First-principles data

PBE0-D3(BJ)/SMD//B3LYP-D4 with no outer waters predicts that the aqueous conversion of [Sn(C2H4NO2)(H2O)2]⁺ (distorted seesaw, singlet, ligand bound by 1 amine N and 1 carboxyl O) to [Sn(C2H5NO2)(OH)(H2O)]⁺ (trigonal pyramidal, singlet, ligand bound by 1 carboxyl O, protonated at amine N) (balanced by liquid water; ligand, in any protonation state: glycinate) (remark: not checked against measurements) has a standard Gibbs free energy change at 25 °C of 0.7 kJ/mol.
PBE0-D3(BJ)/SMD//B3LYP-D4 with no outer waters predicts that the aqueous conversion of [Ru(C7H3NO4)(H2O)3]⁺ (distorted octahedral, doublet, ligand bound by 2 carboxyl O and 1 ring N) to [Ru(C7H3NO4)(H2O)4]⁺ (octahedral, doublet, ligand bound by 1 carboxyl O and 1 ring N) (balanced by liquid water; ligand, in any protonation state: dipicolinate) (remark: not checked against measurements) has a standard Gibbs free energy change at 25 °C of 30.1 kJ/mol.